First-principles data

According to HSE06@PBE, a (1 1 0) slab of thortveitite-type In2Si2O7 (10.4 Å film) has a theoretical minimum direct band gap of 4.351 eV.
At the PBE level, L12 Pt3Ni shows a length of lattice vector a of 3.878 Å.
According to r2SCAN+D3(BJ), Pb2Si4C3Ge3 (#8) has an average DOS within approximately ±0.4 eV of the Fermi level of 0.167 states/eV per atom.
At the PBE level, a (0 1 0) slab of orthorhombic Mo2C (6.1 Å film) shows an E_vac − E_F of 4.19 eV. When Mo2C (phase not stated) is measured, the work function is 4.74 eV.
According to HSE06, Al2SbAs (#115) has a theoretical width of the largest electronic gap close to E_F of 1.341 eV and a theoretical energy separation between the highest filled and lowest empty states of 1.341 eV.
At the LDA level, a (11-20) slab of ZrBeSi (#194) (7.4 Å film) (remark: doubtful: it includes the strain energy of another functional's geometry) shows a surface energy of 2.81 J m⁻².
According to LDA, a sheet of 1T-TiSe2 (P-3m1) (2 layers) has an E_vac − E_F of 5.58 eV.
According to PBEsol, InGaO3 (#161) has a theoretical minimum direct band gap of 1.812 eV. Experiment gives InGaO3 (β-Ga2O3 type, C2/m) a band gap of 3.3 eV (approximate).
At the PW91 level, a (1 1 0) slab of chalcopyrite ZnSiP2 (#122) (13.4 Å film) shows an electron affinity of 4.69 eV.
At the PBEsol level, CsK3Se2S4 (#8) shows a ρ of 3.161 g cm⁻³, a mean nearest-neighbor separation of 2.653 Å, a length of lattice vector a of 10.21 Å, a b of 7.378 Å, a unit cell dimension c of 7.480 Å and a conventional unit cell angle β of 91.18 deg.
At the PBE level, the neutral point defect Ge_Te (site 3 of 4) in Sn4GeSeTe4 (#8) (30-atom cell) (remark: doubtful) shows a total magnetic moment per cell of 0.233 μ_B and a largest local magnetic moment (spin contribution) of 0.037 μ_B.
At the PBEsol level, a (0 1 0) slab of HfSnO4 (#14) (4.8 Å film) shows an ionization potential of 7.77 eV.
According to r2SCAN, a (1 0 0) slab of ZrTiSi2 (#11) (5.1 Å film) has an average DOS within approximately ±0.2 eV of the Fermi level of 0.634 states/eV per atom.
According to PBEsol, a (11-20) slab of AgHF2 (#166) (7.4 Å film) has a distance between the top and bottom atomic planes of the slab of 5.533 Å and a shortest interatomic contact of 1.142 Å.
According to PBE, a (11-20) film of Ta2CS (about 8 Å thick (on the ordered crystal's own axes), with N for the outermost C) has an average DOS within approximately ±0.2 eV of the Fermi level of 0.511 states/eV per atom.
At the PBE level, BePdF6 (R-3) (remark: doubtful) shows a CBM effective mass of 3.52 mₑ.